rhombohedral CuV3TiTa (space group R3m) by SG4 (remark: doubtful: it includes the strain energy of another functional's geometry) => energy of mixing from Ti2V3Cu and Ta2V3Cu in the R-3m structure 4.515 meV/atom
Ta3TiV6Cu2 (space group R3m) by SG4 (remark: doubtful: it includes the strain energy of another functional's geometry) => energy of mixing from Ti2V3Cu and Ta2V3Cu in the R-3m structure 2.281 meV/atom